DFT results

r2SCAN meta-GGA predicts that F at the Σ17 (410)[001] symmetric tilt grain boundary in fcc Cu (one solute atom per 0.79 nm²) (remark: only its sign was checked against measurements) has a Rice-Wang ΔW_sep per solute, most favorable free-surface site on either side of the fracture (< 0 embrittling) of -1.61 eV and a change in work of separation per unit area (solute at its most stable site on either fracture surface) of -0.33 J/m².
r2SCAN meta-GGA gives interstitial H at the IrAl(110)/O-terminated α-quartz SiO2(0001) interface (solute coverage 1 atom per 1.27 nm², 10:6 coincidence cell, 0° rotation, SiO2 strained 1.4% and -0.6%) (remark: this method missed its lab check; an idealized interface, with no sites tried inside the SiO2; the partner has distorted; the host has moments that may be an artifact; the fracture surfaces are metastable; the conductor would break within itself first; the bare oxygen-rich face may have a lower form) a Rice-Wang ΔW_sep per solute, solute retained on the cleaved IrAl surface (< 0 embrittling) of 0.16 eV and a change in work of separation per unit area, solute on the IrAl fracture surface of 0.02 J/m².
r2SCAN meta-GGA gives ruthenium at the Σ9 (221)[1-10] symmetric tilt grain boundary in fcc rhodium (one impurity atom per 0.87 nm²) (remark: only its sign was checked against measurements; the host has moments that may be an artifact) a Rice-Wang ΔW_sep per solute, most favorable free-surface site on either side of the fracture (< 0 embrittling) of -0.05 eV and a change in work of separation per unit area (solute at its most stable site on either fracture surface) of -0.01 J/m².
DFT (PBEsol) gives fluorine impurity at the CSL Σ5 (310)[001] symmetric tilt boundary in fcc gold (one impurity atom per 0.54 nm²) (remark: only its sign in r2SCAN was checked against measurements) a Rice-Wang change in work of separation per solute atom, solute left in its as-cleaved position (negative if embrittling) of -0.34 eV.
DFT (PBEsol) predicts that W at the Ir(111)/bcc Ta(110) coincidence interface (one solute per 0.77 nm² of interface, lattice-matched at 6:5 surface cells with a 19.5° twist, mismatch strain of 0.8% and -1.3% taken up by Ta) (remark: the same calculation in r2SCAN missed its lab check; an idealized interface, with no sites tried inside the Ta; the conductor would break within itself first) has a Rice-Wang strengthening energy per solute atom (positive = strengthening, negative = embrittling), solute remaining on the Ir surface of -0.44 eV.
r2SCAN meta-GGA predicts that Zr substituting for Al at the (211) twin boundary in θ-CuAl2 (one impurity atom per 0.74 nm²) (remark: not checked against measurements) has a Rice-Wang ΔW_sep per solute, most favorable free-surface site on either side of the fracture (< 0 embrittling) of 0.31 eV, a change in work of separation per unit area (solute at its most stable site on either fracture surface) of 0.07 J/m² and an E(solute at its most stable site on either fracture surface) − E(solute substituted in bulk CuAl2) of -0.08 eV.
RPBE gives V at the Cu(111)/bcc Ta(110) coincidence interface (one solute per 0.78 nm² of interface, lattice-matched at 14:10 surface cells with a 10.2° twist, mismatch strain of 3.1% and -2.7% taken up by Ta) (remark: the same calculation in r2SCAN missed its lab check; an idealized interface, with no sites tried inside the Ta; the conductor would break within itself first) a Rice-Wang strengthening energy per solute atom (positive = strengthening, negative = embrittling), solute remaining on the Ta surface of 0.53 eV.
DFT (PBEsol) predicts that Sb_Si at the coincidence interface of Pnma NiSi(010) and WC-type TaN(0001) terminated by Ta (solute coverage 1 atom per 1.42 nm², 5:19 coincidence cell, 7.4° rotation, TaN strained 3.5% and -3%) (remark: the same calculation in r2SCAN missed its lab check; an idealized interface, with no sites tried inside the TaN; the conductor would break within itself first) has a Rice-Wang ΔW_sep per solute, solute retained on the cleaved NiSi surface (< 0 embrittling) of -1.62 eV.
DFT (PBEsol) gives Cl at the Σ11 (113)[1-10] symmetric tilt grain boundary in bcc W (one impurity atom per 1.00 nm²) (remark: only its sign in r2SCAN was checked against measurements) a Rice-Wang ΔW_sep per solute, most favorable free-surface site on either side of the fracture (< 0 embrittling) of -4.21 eV.
r2SCAN meta-GGA gives Ru substituting on the Si sublattice at the symmetric Σ9 (221)[1-10] tilt grain boundary in C1 (fluorite) CoSi2 (one impurity atom per 1.27 nm²) (remark: not checked against measurements) a Rice-Wang ΔW_sep per solute, most favorable free-surface site on either side of the fracture (< 0 embrittling) of 0.29 eV, a change in work of separation per unit area (solute at its most stable site on either fracture surface) of 0.04 J/m² and an E(solute at its most stable site on either fracture surface) − E(solute substituted in bulk CoSi2) of -0.92 eV.
DFT (PBEsol) predicts that Ni at the Σ13 (31-40)[0001] symmetric tilt grain boundary in hcp Ru (one solute atom per 0.83 nm²) (remark: only its sign in r2SCAN was checked against measurements) has a Rice-Wang change in work of separation per solute atom, solute left in its as-cleaved position (negative if embrittling) of -0.10 eV.
r2SCAN meta-GGA predicts that Sn_Si at the (131) twin boundary in C54 TiSi2 (Γ = 1/0.73 atoms/nm², orthorhombic axes labelled so that a < b < c) (remark: not checked against measurements) has a Rice-Wang ΔW_sep per solute, most favorable free-surface site on either side of the fracture (< 0 embrittling) of -1.50 eV, a change in work of separation per unit area (solute at its most stable site on either fracture surface) of -0.33 J/m² and an E(solute at its most stable site on either fracture surface) − E(solute substituted in bulk TiSi2) of -1.61 eV.
r2SCAN meta-GGA predicts that grain-boundary Si in bcc Ta, S3 (111)[1-10] symmetric tilt boundary (one impurity atom per 0.76 nm²) (remark: only its sign was checked against measurements; the host has moments that may be an artifact) has a Rice-Wang ΔW_sep per solute, most favorable free-surface site on either side of the fracture (< 0 embrittling) of 0.15 eV and a change in work of separation per unit area (solute at its most stable site on either fracture surface) of 0.03 J/m².
DFT (PBEsol) predicts that nitrogen at the [1-10] tilt Σ11 (113) symmetric coincidence-site-lattice grain boundary in FCC Ag (one impurity atom per 0.70 nm²) (remark: only its sign in r2SCAN was checked against measurements) has a Rice-Wang ΔW_sep per solute, most favorable free-surface site on either side of the fracture (< 0 embrittling) of -0.23 eV.
r2SCAN meta-GGA gives beryllium at the coincidence-lattice interface between the (111) face of Cu and the (0001) face of Ru (one solute per 0.72 nm² of interface, lattice-matched at 13:12 surface cells with a 16.1° twist, mismatch strain of -2.7% and -2.7% taken up by Ru) (remark: this method missed its lab check; an idealized interface, with no sites tried inside the Ru; the conductor would break within itself first) a Rice-Wang strengthening energy per solute atom (positive = strengthening, negative = embrittling), solute remaining on the Cu surface of 0.29 eV and a ΔW_sep per unit area, solute staying with the Cu slab on separation of 0.06 J/m².
DFT (PBEsol) predicts that grain-boundary La in bcc Mo, S3 (112)[1-10] symmetric tilt boundary (one impurity atom per 0.73 nm²) (remark: only its sign in r2SCAN was checked against measurements) has a Rice-Wang ΔW_sep per solute, most favorable free-surface site on either side of the fracture (< 0 embrittling) of -4.11 eV.
DFT (PBEsol) predicts that Ru-for-Ni substitution at the coincidence-site-lattice interface of NiAl(110) with O-terminated α-quartz SiO2(0001) (solute coverage 1 atom per 1.74 nm², 15:8 coincidence cell, 30° rotation, SiO2 strained 2.9% and 0.8%) (remark: the same calculation in r2SCAN missed its lab check; an idealized interface, with no sites tried inside the SiO2; the partner has distorted; the fracture surfaces are metastable; the conductor would break within itself first; the bare oxygen-rich face may have a lower form) has a Rice-Wang ΔW_sep per solute, solute retained on the cleaved NiAl surface (< 0 embrittling) of -0.15 eV.
RPBE gives the Σ3 (111)[1-10] symmetric tilt CSL boundary in CsCl-type RhAl with Rh substituted by Ta (one impurity atom per 0.61 nm²) (remark: not checked against measurements; the fracture surfaces are metastable) a Rice-Wang ΔW_sep per solute, most favorable free-surface site on either side of the fracture (< 0 embrittling) of -0.59 eV.
r2SCAN meta-GGA predicts that Zn segregated to the coincidence interface between Cu(111) and C-terminated 3C-SiC(-1-1-1) (solute coverage 1 atom per 0.72 nm², 13:9 coincidence cell, 13.9° rotation, SiC strained -1.4% and -1.4%) (remark: this method missed its lab check; an idealized interface, with no sites tried inside the SiC; includes a transfer of charge that parted faces wouldn't have) has a Rice-Wang ΔW_sep per solute, solute retained on the cleaved SiC surface (< 0 embrittling) of -0.37 eV and a change in work of separation per unit area, solute on the SiC fracture surface of -0.08 J/m².
r2SCAN meta-GGA gives interstitial C at the coincidence interface of C54 TiSi2(001) with N-terminated wurtzite AlN(000-1) (a single solute atom per 0.79 nm², 4:9 in-plane cell ratio, misoriented by 0.1°, AlN strained 2.5%/1.9%, shortest axis taken as a and longest as c) (remark: this method missed its lab check; an idealized interface, with no sites tried inside the AlN; the fracture surfaces are metastable; the conductor would break within itself first; includes a transfer of charge that parted faces wouldn't have) a Rice-Wang ΔW_sep per solute, solute retained on the cleaved AlN surface (< 0 embrittling) of -0.59 eV and a change in work of separation per unit area, solute on the AlN fracture surface of -0.12 J/m².
DFT (PBEsol) predicts that copper substituted for aluminum at the coincidence-site-lattice (CSL) interface of RuAl(110) and Ti(0001) (one solute per 1.26 nm² of interface, lattice-matched at 10:18 surface cells with a 5.3° twist, mismatch strain of -2.2% and -4.2% taken up by Ti) (remark: the same calculation in r2SCAN missed its lab check; an idealized interface, with no sites tried inside the Ti; a lower structure may exist; a lower, rearranged form isn't counted; the conductor would break within itself first) has a Rice-Wang strengthening energy per solute atom (positive = strengthening, negative = embrittling), solute remaining on the Ti surface of 1.84 eV.
DFT (PBEsol) gives Sn at the Ru(0001)/bcc Ta(110) coincidence interface (one solute per 0.76 nm² of interface, lattice-matched at 6:5 surface cells with a 19.5° twist, mismatch strain of 0.2% and -1.8% taken up by Ta) (remark: the same calculation in r2SCAN missed its lab check; an idealized interface, with no sites tried inside the Ta; the conductor would break within itself first) a Rice-Wang strengthening energy per solute atom (positive = strengthening, negative = embrittling), solute remaining on the Ta surface of -1.07 eV.
r2SCAN meta-GGA gives B at the Cu(111)/Ta2N(0001) coincidence interface (trigonal Ta2N, Ta-terminated) (solute coverage 1 atom per 0.72 nm², 13:9 coincidence cell, 13.9° rotation, Ta2N strained -1.2% and -1.2%) (remark: this method missed its lab check; an idealized interface, with no sites tried inside the Ta2N; the conductor would break within itself first) a Rice-Wang ΔW_sep per solute, solute retained on the cleaved Ta2N surface (< 0 embrittling) of 0.15 eV and a change in work of separation per unit area, solute on the Ta2N fracture surface of 0.03 J/m².
DFT (PBEsol) predicts that Ni at the coincidence-lattice interface between Rh(111) and Si-terminated 3C-SiC(111) (solute coverage 1 atom per 0.75 nm², 4:3 coincidence cell, 30° rotation, SiC strained 0.7% and 0.7%) (remark: the same calculation in r2SCAN missed its lab check; an idealized interface, with no sites tried inside the SiC; the conductor would break within itself first) has a Rice-Wang strengthening energy per solute atom (positive = strengthening, negative = embrittling), solute remaining on the Rh surface of 0.03 eV.